Crystal & Space group & System & Method & Remark & Result & observed \\
\hline
MoPt2 & Immm & - & BEEF-vdW & without LO-TO splitting & ω$_{max}$(Γ) 172 cm^-1 & - \\
YTlPbI6 & P312 & - & PBEsol & - & hole effective mass (harmonic mean over directions) 1.549 m₀; G$_{VRH}$ 4.35 GPa; E$_{VRH}$ 11.82 GPa; elastic stiffness coefficient c$_{11}$ 24.05 GPa; elastic stiffness coefficient c$_{12}$ 15.56 GPa & - \\
tetragonal Mn$_4$HgSeTe$_4$ & No. 82 & lattice parameters set to Cd$_4$HgSeTe$_4$ values & HSE06 & - & theoretical E$_g$ 1.21 eV & - \\
orthorhombic BaSi$_2$ & - & [010] axis strained uniaxially by -1% & PBEsol & - & min. optical phonon freq. at Γ (imag. as negative) 55.36 cm^-1 & - \\
monoclinic Cu$_2$CdGeSeTe$_3$ & No. 8 & -1.5% biaxial strain parallel to (001) & MACE-MPA-0 (machine-learned potential) & - & mean atomic volume 28.0 Å³/atom & - \\
orthorhombic LuRu$_2$RhB$_2$ & No. 65 & - & HSE06 & doubtful: it includes the strain energy of another functional's geometry & formation energy -0.73 eV per atom & - \\
tetragonal AuCu$_2$In & No. 123 & lattice parameters set to AuAg$_2$In values & LDA & - & mean density of states in a window of roughly ±0.2 eV centred on E$_F$ 0.309 states/eV per atom; average v$_F$ 10.94 10⁵ m/s & - \\
tetragonal RbNaSe & No. 129 & - & GAM & - & static dielectric constant ε$_0$ 9.5 & - \\
orthorhombic Ba$_2$PtAu & No. 38 & at 1.5 GPa & r2SCAN & - & min. optical phonon freq. at Γ (imag. as negative) 49.57 cm^-1 & - \\
MnRhF6 & R-3 & on the lattice of CoRhF6 & r2SCAN & without LO-TO splitting & ω$_{max}$(Γ) 516 cm^-1 & - \\
tetragonal SrCaAg$_2$ & No. 123 & - & PET-OMAD-S (machine-learned potential) & - & mean atomic volume 26.2 Å³/atom & - \\
HfNi6Sb & P4/mmm & - & PBEsol & - & formation energy -0.35 eV per atom & - \\
RbLiHgTe2 & Cmme & - & PBEsol+D3(BJ) & doubtful: it includes the strain energy of another functional's geometry & formation energy -0.63 eV per atom & - \\
monoclinic Sn$_2$Si$_8$GeC & No. 8 & - & PBEsol & - & mean atomic volume 20.5 Å³/atom & - \\
cubic Ca$_3$PBr$_3$ & No. 221 & - & LDA & - & min. optical phonon freq. at Γ (imag. as negative) 36.09 cm^-1; average high-frequency dielectric constant 5.509; orientationally averaged refractive index in the long-wavelength limit 2.347; birefringence (n$_e$ − n$_o$) 0.000 & - \\
delafossite LaCuO$_2$ & - & - & MACE-MPA-0 (machine-learned potential) & - & min. optical phonon freq. at Γ (imag. as negative) 112.0 cm^-1 & - \\
trigonal Cd$_5$HgSe$_6$ & No. 157 & - & r2SCAN+D3(BJ)-ATM & - & mean atomic volume 28.6 Å³/atom & - \\
Sr2Li2HfSe5 & C2/m & -1.5% biaxial strain in the (001) plane & BEEF-vdW & - & mean atomic volume 24.7 Å³/atom & - \\
V5Ag & P2/m & - & HSE06 & - & mean density of states in a window of roughly ±0.4 eV centred on E$_F$ 0.611 states/eV per atom & - \\
triclinic CsPbSe$_3$ & No. 2 & - & PBEsol & doubtful & hole effective mass (harmonic mean over directions) 0.379 m₀ & - \\
trigonal BSe & No. 164 & - & CAM-B3LYP & - & theoretical E$_g$ 5.87 eV & - \\
hexagonal ScRu$_6$P$_4$ & No. 187 & - & AM05 & - & formation energy -0.80 eV per atom & - \\
trigonal La$_2$O$_3$ & No. 164 & at 8 GPa & PBEsol & - & min. optical phonon freq. at Γ (imag. as negative) 114.4 cm^-1; average high-frequency dielectric constant 5.006; orientationally averaged refractive index in the long-wavelength limit 2.237; birefringence (n$_e$ − n$_o$) -0.003 & La2O3 (P-3m1) at ambient pressure: electronic permittivity = 4 (from refractive index squared), refractive index = 1.89 (at 2000 nm) \\
rhombohedral NiPtCl$_6$ & No. 148 & - & BLYP & - & mean atomic volume 22.5 Å³/atom & - \\
InGa3PSb3 & R3m & - & rSCAN & doubtful: the gap is so narrow that the bands may be crossed or inverted & theoretical E$_g$ 0.12 eV & - \\
hexagonal La$_2$GaAl$_2$Ge & No. 187 & +0.5% biaxial strain parallel to (0001) & r2SCAN & - & ε$_{zz}$ (z normal to the (0001) plane) -0.372 % & - \\
CaPdCoP2 & F222 & - & BEEF-vdW & - & mean atomic volume 15.7 Å³/atom & - \\
tetragonal BaMnGa$_2$Ge & No. 123 & +2.4% biaxial strain in (100), no Poisson relaxation & r2SCAN & - & mean density of states in a window of roughly ±0.2 eV centred on E$_F$ 0.430 states/eV per atom; total energy per atom referenced to zero strain 15.32 meV per atom; average of the two in-plane principal stresses (tension taken as positive) 4.584 GPa & - \\
InAlP2 & P-4m2 & - & PET-OMat-S+D3(BJ) (machine-learned potential) & - & isotropic average of the lattice thermal conductivity tensor at 300 K 35.13 W/(m K); 300 K lattice thermal conductivity (LTC) transverse to the c axis 39.49 W/(m K); phonon thermal conductivity along the c-axis at 300 K 26.40 W/(m K); directionally averaged lattice thermal conductivity at 300 K without isotope scattering 35.22 W/(m K) & - \\
monoclinic CaSF & No. 12 & - & HSE06 & - & theoretical E$_g$ 3.14 eV & - \\
cubic NaMgIrH$_6$ & No. 216 & - & SCAN & - & hole effective mass (harmonic mean over directions) 0.974 m₀ & - \\
monoclinic Ag$_{10}$InSn & No. 12 & -3% biaxial strain parallel to (001) & HSE06 & - & average of the two in-plane principal stresses (tension taken as positive) -1.324 GPa & - \\